Calculated properties

Within r²SCAN, Y-doped wurtzite AlN with Y on 8.33% of cation sites (film orientation (0001), -1% biaxial strain, Al44Y4N48 simulation cell, one quasi-random structure) (remark: the same calculation in r2SCAN+rVV10 missed its lab check) is found to have a high-frequency relative permittivity ε∞ perpendicular to c of 4.43 and a high-frequency dielectric constant parallel to the c axis of 4.61.
Within ωB97M-V//ωB97X-D3(BJ), gaseous OsBr2 (name: osmium dibromide) is found to have an Os 5d AO contribution to the excess-electron MO (optimized anion) of 100 % and an RMS orbital radius of the additional electron in the relaxed negative ion of 1.1 Å.
Within harmonic transition-state theory on optB88-vdW//rev-vdW-DF2, the reaction Ir(EtCp)(cod)* → Ir(cyclo[CCH2CH2CHCHCH2CH2CH])(EtCp)* + H* on Ir(111) precovered with 3.7 NH per nm² (1.61 nm² cell, cod: 1,5-cyclooctadiene) (remark: the same calculation in rev-vdW-DF2 missed its lab check on clean surfaces' barriers; the search may have missed a lower arrangement of the layer; may be too fast, as any rise to the separated fragments isn't counted) is found to have a log10 of the forward rate constant in s⁻¹ at 200 °C of 6.9, a log10 of the forward rate constant in s⁻¹ at 300 °C of 7.9 and a log10 of the forward rate constant in s⁻¹ at 400 °C of 8.7.
a free pair of neutral neon and vanadium atoms (pair energy minus the sum of the isolated-atom energies, lowest state found) was studied in scalar-relativistic CCSD(T) (remark: not checked against measurements), where its interaction potential at an internuclear distance of 1.5 Å equals 4.946 eV, its interaction potential at an internuclear distance of 1.6 Å equals 3.110 eV, its interaction potential at an internuclear distance of 1.8 Å equals 1.343 eV, its interaction potential at an internuclear distance of 2 Å equals 0.712 eV, its interaction potential at an internuclear distance of 2.2 Å equals 0.462 eV and its interaction potential at an internuclear distance of 2.4 Å equals 0.325 eV.
Within r²SCAN, a substitutional Si impurity at the Ga site paired with a H interstitial defect in gallium(III) arsenide (charge 0, C3v symmetry, local vibrational mode: the 3rd highest of 3, 2-fold degenerate) is found to have a change in harmonic wavenumber when the defect's silicon-28 atom is replaced by silicon-30 of -10.9 cm-1.
D019 Al3Y (space group P63/mmc) was studied in PBEsol + Boltzmann transport (remark: the same calculation in r2SCAN missed its lab check), where its λa at 295 K, electron mean free path from (ρλ)_a/ρph,a equals 9.45 nm, its phonon-limited electron mean free path at 295 K along the c axis, calculated as ρλ divided by the phonon-limited resistivity equals 9.53 nm, its current-weighted electron MFP along a at 295 K equals 10.3 nm and its current-weighted electron mean free path along the c axis at 295 K equals 10.4 nm.
(Ca, H) co-doped rutile TiO2 (1 Ti-site Ca and 2 interstitial H in 8 f.u.) (most stable ordering identified (Cm), optimized at zero stress) was studied in r²SCAN+rVV10 (remark: not checked against measurements), where its CN_eff(Ca) equals 6, its maximum Ca displacement from the ideal position equals 0.11 Å, its maximum O displacement from the ideal position equals 0.37 Å, its mean H–X distance (X = bonded atom) equals 0.979 Å, its min. H bond length equals 0.979 Å and its CN_eff(H) equals 1.
*CH3C(C)CHC → *CH2C(C)CHC + *H over Ru(0001) was studied in rev-vdW-DF2, where its r(C···H) of the scissile bond in the transition structure equals 1.47 Å, its magnitude of the TS imaginary frequency with the slab atoms held fixed equals 713 cm-1, its Bader charge on the adsorbate in the transition state (net) equals -1.04 e and its ZPE(TS) − ZPE(reactant state) equals -0.16 eV.
The reaction GaCl3 → GaCl2* + Cl* at a full inhibitor layer of (dimethylamino)trimethylsilane (bound by SiMe3(NMe2) → SiC5H14N* + ½ H2; 2.0 per nm²) on clean (110) surface of molybdenum (1.54 nm² periodic slab model) was studied in optB88-vdW//r²SCAN+rVV10 (remark: not checked against measurements; a lower path may exist; the inhibitors move aside, over an unknown barrier; the top may be a constrained point on the way into the layer), where its transition-state energy relative to the separated reactants equals -0.25 eV.
Within r²SCAN+rVV10, the etch step (*Ge)2(*GeCl)GeCl + MeOH(g) → (*Ge)2(*GeCl)Ge(OCH3) + HCl(g) (MeOH replacing Cl) on chlorine-passivated Ge(100)-2×1 surface with one chlorine atom on each dimer atom (lateral cell size: 1.28 nm²) is found to have a ZPE correction to E_ads (before reaction) of 0.05 eV and a ZPE correction to the reaction energy (separated reactants → separated products) of -0.10 eV.
Within HSE06//r²SCAN+rVV10, the reaction N(surface) + 3 HF(g) → 3 F(surface) + NH3(g) on F-substituted β-Si3N4(0001) (rearranged, initially clean, 1.3 N replaced per nm², 3 F per replaced N) (in-plane supercell area: 1.50 nm2) (remark: not checked against measurements; a rebuilt layer, which a real surface needn't reach; its edge-sharing tetrahedra may be unusually reactive) is found to have a mean ΔE_rxn from zero up to this coverage of -8.61 eV and an avg. reaction energy, initial coverage 0.7 nm⁻², final coverage as stated of -9.25 eV.
Within vdW-DF2, SiBr4 adsorbed on TiN(111) with a full monolayer of NH at the next N lattice sites (molecularly adsorbed at 1.08 per nm²) (remark: not checked against measurements; an idealized termination) is found to have an adsorbate binding energy Eb (more negative = stronger binding) of -0.57 eV.
the gas-phase reaction GeEt4 + H2O → GeEt3(OH) + C2H6 was studied in PBE0-D3(BJ), where its absolute value of the TS imaginary frequency equals 1393 cm-1, its RTS(O-H) for bond breaking equals 1.217 Å, its RTS(Ge-C) for bond breaking equals 2.464 Å, its length of the incipient C-H bond at the first-order saddle point equals 1.387 Å and its length of the incipient Ge-O bond at the first-order saddle point equals 2.140 Å.
Ca/Ti co-substituted wurtzite GaN with cation-site fractions of 12.5% Ca and 12.5% Ti (stress-free, single Ga36Ca6Ti6N48 special quasirandom structure, collective polarization reversal through the hexagonal-BN-like intermediate) was studied in PBEsol (remark: the same calculation in r2SCAN+rVV10 missed its lab check; real films switch at far lower fields), where its Ec,int from the path's maximum slope, forward direction equals 26.8 MV/cm and its intrinsic switching field from the maximum slope of the energy path, backward equals 26.8 MV/cm.
An O atom (bonded to 1 In, 1 Ga and 2 Zn; 2.34 Å from the defect) at an O vacancy holding two H (charge 0; as two H on metals; the missing O was bonded to 3 In and 1 Ga; nearest metals Ga at 1.8 Å, In at 2.3 Å, In at 2.7 Å, In at 2.7 Å and In at 3.4 Å) in amorphous InGaZnO_x (In/Ga/Zn molar ratio 3/1/1) was studied in HSE06 on r²SCAN geometries (remark: such values missed their lab check; a learned potential made the glass), where its C_Q (e²qQ/h) of ¹⁷O equals -2.07 MHz.
adsorbed NH3 on Ni/Si-terminated NiSi(111) was studied in optB88-vdW//rev-vdW-DF2 (remark: the same calculation in rev-vdW-DF2 missed its lab check), where its adsorption energy ΔE_ads (exothermic negative) equals -1.13 eV.
the reaction of the silicon oxynitride model cluster Si(OSiH3)2(OH)-NHSiH3 with aqueous F⁻ to break the Si–N bond (3 extra explicit H2O, [etchant] = 1 M, associative pathway) was studied in r²SCAN-D4/SMD//B3LYP-D4 (remark: this method missed its lab check), where its complexation free energy at 25 °C (reactant complex minus separated reactants) equals 14.9 kJ mol⁻¹, its ΔG of TS1 for Si-F bond formation at 25 °C with respect to the separate reactants equals 31.9 kJ mol⁻¹, its ΔG for forming the first intermediate, an adduct, from the separate reactants at 25 °C equals 20.5 kJ mol⁻¹, its G(TS2) − G(separated reactants) for H transfer at 25 °C equals 50.1 kJ mol⁻¹, its relative Gibbs energy of the adduct INT2 (25 °C, separated reactants as zero) equals 46.0 kJ mol⁻¹ and its Gibbs free energy change at 25 °C from the isolated reactants to the third transition state (transfer of hydrogen) equals 45.2 kJ mol⁻¹.
Within r²SCAN+rVV10, the band of the O-H stretch of weakly hydrogen-bonded OH bonded to Si (the higher in wavenumber of 2 such; one mode per cell) at the reacting site after the step Hf-O-H* + ZrCl4 → Hf-O-ZrCl3* + HCl (earlier: HfCl4 binds at O-H and loses Cl as HCl, then H2O replaces the grafted group's Cl with OH, releasing HCl (three times)) on hydroxylated α-cristobalite SiO2(101) (single silanols, 4.9 OH/nm²) (slab model with a cell area of 1.6 nm²) (remark: such values missed their lab check in r2SCAN+rVV10; the product may have lower forms; rough for a hydrogen-bonded group) is found to have an anharmonic vibrational frequency in the Morse approximation of 3493 cm-1.
a free-standing wurtzite (P6_3mc) ZnO(0001) slab with 4 cation layers ((2×2) cell, OH⁻(ads) on the (+) face, H⁺(ads) on the (−) face, 2 of each per 36 Å²) was studied in r²SCAN+rVV10 (remark: not checked against measurements), where its surface energy (mean of both faces, relative to the crystal and free H2O at 0 K) equals 0.61 J m⁻² and its ΔE vs. bulk WZ (P63mc) + free H2O at 0 K equals 172.7 meV per cation.
Within harmonic transition-state theory on rev-vdW-DF2, the reaction COH* → OH* + C* on Al-terminated RuAl(100) (remark: this method missed its lab check on barriers) is found to have a log10 of the forward rate constant in s⁻¹ at 200 °C of 12.8, a log10 of the forward rate constant in s⁻¹ at 300 °C of 12.9, a log10 of the forward rate constant in s⁻¹ at 400 °C of 12.9 and a log10(k_rev/s⁻¹) at 300 °C, per site at unit coverages of -0.1.
Within r²SCAN on HSE06 geometries, a vacancy of O in HfO2 (space group Pca21) (charge +1, spin 1/2, on the O site with 3 Hf at a mean 2.10 Å, about C1 symmetry, nucleus: Hf with 6 O at 2.03 to 2.18 Å, 3.9 Å from the atom with the most spin) (remark: hardly checked against measurements for such a metal; the electron may be partly the host's own; the orbital term is left out, and may be large; the isotropic part lacks core polarization) is found to have a ¹⁷⁷Hf isotropic hyperfine parameter a_iso of 98.6 MHz and an axial part (A∥ − A_iso)/2 of the ¹⁷⁷Hf hyperfine tensor of 7.45 MHz.
a free pair of neutral krypton and zirconium atoms (pair energy minus the sum of the isolated-atom energies, lowest state found) was studied in scalar-relativistic CCSD(T) (remark: not checked against measurements), where its interaction potential at an internuclear distance of 1.5 Å equals 30.32 eV, its interaction potential at an internuclear distance of 1.6 Å equals 21.18 eV, its interaction potential at an internuclear distance of 1.8 Å equals 10.37 eV, its interaction potential at an internuclear distance of 2 Å equals 4.924 eV, its interaction potential at an internuclear distance of 2.2 Å equals 2.380 eV and its interaction potential at an internuclear distance of 2.4 Å equals 1.176 eV.
Cr3Si-type Mo3Al ((111) single crystal, transport along [10-1], fully diffuse surface scattering (p = 0)) was studied in r²SCAN + a Boltzmann size-effect model (remark: not checked against measurements; its bulk resistivity comes from a calculation that missed its lab check), where its resistivity at 295 K for a film thickness of 5 nm equals 33.3 μΩ·cm, its resistivity at 295 K for a film thickness of 10 nm equals 27.0 μΩ·cm and its resistivity at 295 K for a film thickness of 20 nm equals 24.0 μΩ·cm.
Within r²SCAN+rVV10, a neutral Ga atom on Al's site in H-covered AlN(0001)-2×2 with N adatoms (computational cell spanning 1.00 nm^2) is found to have a mean length of the Ga atom's bonds to the host (in the top atomic layer (a covered site)) of 1.93 Å, a mean length of the Ga atom's bonds to the host (in the top atomic layer (a site that bears an adatom)) of 2.00 Å, a mean length of the Ga atom's bonds to the host (in the third atomic layer) of 2.02 Å and a mean length of the Ga atom's bonds to the host (in the fifth atomic layer) of 1.94 Å.
Within r²SCAN+rVV10, the reaction O-H* + AlMe2(OiPr) → O-AlMe(OiPr)* + CH4 (first ligand exchange) on hydroxylated (001) surface of monoclinic ZrO2, bearing 7.5 bridging OH groups per square nanometre (1.07 nm² simulation cell) (remark: not checked against measurements) is found to have an adsorption energy of the reactant before it reacts (negative values mean binding) of -2.73 eV, an overall reaction energy, from separated reactants to separated products of -2.73 eV, a reaction energy at the most stable site found, from separated reactants to separated products of -4.22 eV, a product-complex energy relative to the separated reactants (products adsorbed, not yet desorbed) of -2.91 eV and a desorption energy of the volatile product of 0.18 eV.
AlN (10-10) surface, bare before adsorption, with 6.5 × 10¹⁴ F atoms/cm² adsorbed (in-plane supercell area: 0.93 nm2) was studied in r²SCAN+rVV10 (remark: a rebuilt layer, which a real surface needn't reach; from a provisional projection), where its back-bond strength as mean ICOHP before modification, Al–N bonds that stay intact at surface Al bonding to 1 added F equals -6.04 eV and its final-state average ICOHP of the unbroken back bonds to N of surface Al atoms having 1 added F neighbors equals -5.96 eV.
cleavage of the TiCl2(NH3)–Cl bond in gas-phase TiCl3(NH3) was studied in r²SCAN-D4//ωB97X-D3(BJ) (remark: not checked against measurements), where its BDE(0 K) equals 4.60 eV.
Within r²SCAN+rVV10, Al in place of Hf paired with a vacancy of O at the 180° domain wall on (100) in polar orthorhombic (Pca21) Hf0.5Zr0.5O2 (with the tetragonal pattern reversed and the polar layers in register, cations ordered in planes that alternate along c, charge +1, defect at (0, 0, 0) and (-0.25, -0.25, 0.25) of the non-polar parent's cell, 3-fold O site, one defect per 51 Å² of wall) (remark: not checked against measurements; the wall slides freely from some places; uncorrected for its images' field, which can attract the wall) is found to have an Eb to the domain wall (positive if attractive) of 0.738 eV.
Within r²SCAN, the Al adatom on Al-terminated fluorite AuAl2(111) (non-reconstructed surface, lowest-γ termination) (remark: this method missed its lab check on pure metals' adatoms; this ideal face wouldn't be stable in equilibrium) is found to have an energy barrier to migration of 0.85 eV.
the gas-phase DEA reaction SiHFBrI + e⁻ → SiHFI + Br⁻ was studied in ωB97M-V//ωB97X-D3(BJ) (remark: not checked against measurements), where its thermochemical onset at 0 K equals 0.75 eV.
Within HISS, Sn_In with added H near the a-HfO2/a-In2O3 interface (3.0 Å deep in a-In2O3, measured from interface 1) (remark: one site in one model; a metastable level in HSE06; the glass itself may hold the carrier; the same calculation in HSE06 missed its lab check) is found to have a thermodynamic charge-state transition energy (+3/+2) measured from the valence band top of amorphous In2O3 of 0.59 eV.
Within B2GP-PLYP-D3(BJ)//ωB97X-D3(BJ), the gas-phase dissociation n-Si4H10 → Si2H5 + Si2H5 (parent molecule: tetrasilane) (remark: not checked against measurements) is found to have a BDE(0 K) of 3.12 eV.